formula & system & functional & interatomic distance of the newly created B-Si bond in the reaction product [Å] \\
\hline
otherwise Cl-passivated Si(001)-2×1 surface & reaction B2H6(g) → BH3* + BH3(g) (dissociative adsorption) at the two atoms of one dimer (bare Si and bare Si), 2.36 nm² cell & r2SCAN+rVV10 & 2.26 \\